According to r2SCAN on HSE06 geometries, the point defect Ta_Hf in o-HfO2 (space group Pca21, #29) (charge 0, spin 1/2, about C1 symmetry, nucleus: Hf with 7 O at 2.04 to 2.26 Å, 3.38 Å from the atom with the most spin) (remark: hardly checked against measurements for such a metal; the electron may be partly the host's own; the isotropic part lacks core polarization) has a Hf-177 isotropic HFCC of 10.6 MHz and an axial part (A∥ − A_iso)/2 of the ¹⁷⁷Hf hyperfine tensor of -0.35 MHz.